DFT results

Na$_2$MgSnS$_4$ (sodium magnesium tin sulfide) (space group I$\bar{4}$)
functional: HSE06 hybrid DFT
lattice thermal conductivity in its best direction at 300 K by the Boltzmann equation in HSE06: 2.56 W/(m K)

Mg2VO3 (space group C2/m), temperature: 300
functional: HSE06 hybrid DFT
remark: without scattering by spins
lattice thermal conductivity in its best direction at 300 K by the Boltzmann equation in HSE06: 25.58 W/(m K)
mean lattice thermal conductivity with one isotope of each element at 300 K by the Boltzmann equation in HSE06: 24.32 W/(m K)
lattice thermal conductivity along a at 300 K by the Boltzmann equation in HSE06: 24.99 W/(m K)
lattice thermal conductivity along b at 300 K by the Boltzmann equation in HSE06: 21.04 W/(m K)
lattice thermal conductivity along c at 300 K by the Boltzmann equation in HSE06: 24.87 W/(m K)